Cu2GaAlS4 in I-4, no. 82 (+3% [110] uniaxial strain) was studied in DFT-r2SCAN, where its mean electron effective mass equals 0.22 m_e.